First-principles data

r2SCAN + T-matrix and Boltzmann transport run on beta-gallium sesquioxide in C2/m, Pt(Ga) defect, direction-averaged, octahedral Ga position, defect charge +1, carrier scattering of phonons omitted (remark: this method missed its lab check on dopants that give free carriers; the defect's scattering is probably a little low) finished: defect concentration at which κ_latt(300 K) is 10% below its defect-free value = 8.5e+19 cm⁻³
RPBE on r2SCAN+rVV10 geometries run on single Pt atom on Se-deficient freestanding monolayer 1T-HfSe2, one Se atom removed from the top surface (remark: not checked against measurements; leaving the opening costs more) finished: E_a for penetration of the sheet from above, from the landing site = 2.24 eV, out-of-plane diffusion barrier across the sheet from the bottom side, from the landing site = 0.67 eV